Crystal & Symmetry & System & Method & Result \\
\hline
YGa$_{3}$O$_{6}$ & R3 & - & DFT (r2SCAN) & V/N 11 Å³ per atom \\
AlB2N3 & Cmc21 & at 12 GPa & AM05 & conduction-band effective mass 0.86 m₀ \\
InAlS$_{3}$ & R-3c & - & HSE06@PBE & calculated energy band gap 2.0 eV \\
1T-HfSe2 & P-3m1 & - & PBE+D3(BJ) & minimum optical phonon frequency ω$_{min}$ at the Γ point (imaginary modes negative) 100.2 1/cm \\